Relaxed structures from a DFT study of W at the coincidence interface of Rh(111) with N-terminated WC-type TaN(0001)

They can include metastable forms and reference structures, such as a clean host or a free molecule. Learned potentials proposed many of the starting structures, and made any amorphous part.

A slab (N52Rh96Ta39W), relaxed in r2SCAN with the first 42 atoms held:
188
Lattice="10.7495 0 0 -5.3747 9.3093 0 0 0 33.78" pbc="T T F"
Ta 4.554 0.231 13.391
Ta 7.436 0.96 13.391
Ta -0.397 1.681 13.361
Ta 2.486 2.393 13.37
Ta 5.363 3.092 13.391
Ta 8.27 3.801 13.37
Ta 0.41 4.53 13.402
Ta 3.281 5.257 13.361
Ta 6.184 5.95 13.358
Ta -1.655 6.654 13.361
Ta 1.222 7.397 13.37
Ta 4.126 8.129 13.358
Ta -3.707 8.822 13.358
N 9.144 0.483 14.499
N 1.273 1.152 14.492
N 4.922 4.809 14.499
N -2.947 5.472 14.492
N 2.904 6.967 14.492
N 5.784 7.633 14.461
N -2.088 8.299 14.499
N 4.104 1.91 14.599
N 7.043 2.641 14.599
N -0.821 3.291 14.59
N 2.099 4.084 14.59
N -0.048 6.216 14.59
N 0.832 9.04 14.599
Rh 7.085 0.591 16.331
Rh 4.41 0.719 16.331
Rh 3.083 2.949 16.259
Rh 5.859 2.972 16.331
Rh 8.452 3.007 16.259
Rh 0.443 7.636 16.259
Rh 9.723 0.604 16.385
Rh 1.655 0.696 16.383
Rh 0.285 2.982 16.377
Rh 1.813 5.197 16.377
Rh 4.528 5.25 16.385
Rh -0.869 5.412 16.377
Rh 7.215 5.369 16.383
Rh 3.107 7.526 16.383
Rh 5.784 7.633 16.429
Rh -2.273 7.738 16.385
W 2.474 8.594 5.56
N 9.086 0.481 6.306
N 2.892 6.923 6.306
N 0.821 9.066 6.312
N 1.216 1.179 6.485
N 4.148 1.895 6.494
N 7.019 2.622 6.502
N -0.862 3.339 6.476
N 2.061 4.079 6.492
N 4.969 4.799 6.473
N -2.899 5.494 6.472
N 0.002 6.202 6.499
N 5.778 7.649 6.491
N -2.053 8.338 6.471
Ta -0.417 1.673 7.549
Ta 2.473 2.385 7.497
Ta 5.335 3.096 7.499
Ta 8.265 3.806 7.467
Ta 0.428 4.506 7.501
Ta 6.182 5.97 7.463
Ta -1.644 6.692 7.467
Ta -3.709 8.854 7.479
Ta 4.549 0.234 7.558
Ta 7.413 1.009 7.644
Ta 3.304 5.248 7.551
Ta 1.2 7.35 7.641
Ta 4.186 8.105 7.636
N 9.082 0.47 9.067
N 1.23 1.2 9.094
N 4.132 1.893 9.102
N 7.022 2.61 9.117
N -0.807 3.322 9.09
N 2.071 4.059 9.102
N 4.93 4.756 9.085
N -2.898 5.479 9.076
N 0.003 6.202 9.114
N 2.886 6.93 9.068
N 5.777 7.635 9.102
N -2.062 8.373 9.083
N 0.833 9.063 9.076
Ta 4.544 0.235 10.481
Ta 7.437 0.954 10.498
Ta -0.412 1.668 10.472
Ta 2.479 2.384 10.475
Ta 5.368 3.097 10.481
Ta 8.269 3.813 10.468
Ta 0.411 4.528 10.486
Ta 3.299 5.248 10.472
Ta 6.197 5.955 10.457
Ta -1.662 6.675 10.464
Ta 1.23 7.394 10.493
Ta 4.132 8.113 10.482
Ta -3.72 8.829 10.462
N 9.091 0.48 11.886
N 1.255 1.192 11.872
N 4.137 1.909 11.906
N 7.026 2.62 11.908
N -0.824 3.335 11.894
N 2.059 4.062 11.896
N 4.953 4.766 11.879
N -2.901 5.467 11.868
N -0.016 6.192 11.897
N 2.876 6.93 11.879
N 5.791 7.63 11.863
N -2.063 8.345 11.878
N 0.816 9.068 11.912
Rh 1.73 2.213 18.544
Rh 4.439 2.219 18.527
Rh 7.143 2.201 18.528
Rh -2.257 4.551 18.544
Rh 1.761 6.834 18.544
Rh 0.401 9.177 18.527
Rh -0.957 2.2 18.553
Rh 0.411 4.532 18.565
Rh 3.116 4.514 18.554
Rh 5.817 4.53 18.559
Rh 4.453 6.845 18.572
Rh -3.613 6.877 18.572
Rh -0.925 6.884 18.553
Rh -4.982 9.185 18.572
Rh -2.289 9.215 18.558
Rh 3.081 9.162 18.559
Rh 0.407 1.434 20.742
Rh 3.102 1.43 20.74
Rh 5.787 1.431 20.733
Rh 8.467 1.437 20.734
Rh 4.442 3.749 20.734
Rh -0.936 3.763 20.735
Rh 1.753 3.752 20.735
Rh 7.128 3.756 20.74
Rh -2.27 6.089 20.742
Rh 0.419 6.086 20.735
Rh 3.1 6.08 20.742
Rh -0.923 8.416 20.734
Rh 1.755 8.416 20.74
Rh 5.79 6.08 20.753
Rh -3.616 8.418 20.754
Rh 4.437 8.414 20.753
Rh 1.756 0.66 22.948
Rh 4.443 0.658 22.944
Rh 7.131 0.655 22.944
Rh 9.82 0.657 22.945
Rh 3.102 2.987 22.945
Rh 5.79 2.984 22.944
Rh 8.478 2.981 22.945
Rh 4.444 5.312 22.945
Rh 7.135 5.31 22.947
Rh -2.274 7.637 22.945
Rh 0.41 7.637 22.945
Rh 3.098 7.637 22.947
Rh 5.788 7.639 22.949
Rh 0.415 2.986 22.951
Rh -0.929 5.309 22.951
Rh 1.755 5.311 22.951
Rh -0.932 2.208 25.127
Rh 1.758 2.21 25.127
Rh 4.445 2.21 25.125
Rh 7.131 2.207 25.125
Rh -2.275 4.533 25.127
Rh 0.412 4.536 25.129
Rh 3.1 4.536 25.127
Rh 5.787 4.534 25.125
Rh -3.618 6.862 25.126
Rh -0.932 6.864 25.127
Rh 1.753 6.865 25.126
Rh 4.442 6.863 25.126
Rh -4.962 9.193 25.126
Rh -2.274 9.192 25.125
Rh 0.41 9.191 25.125
Rh 3.098 9.191 25.125
Rh 0.416 1.433 27.279
Rh 3.103 1.434 27.279
Rh 5.791 1.434 27.279
Rh 8.478 1.434 27.278
Rh -0.927 3.762 27.28
Rh 1.759 3.761 27.281
Rh 4.447 3.761 27.278
Rh 7.136 3.762 27.279
Rh -2.271 6.089 27.279
Rh 0.417 6.088 27.281
Rh 3.104 6.088 27.279
Rh 5.791 6.089 27.277
Rh -3.615 8.415 27.277
Rh -0.927 8.415 27.278
Rh 1.76 8.414 27.279
Rh 4.448 8.415 27.277
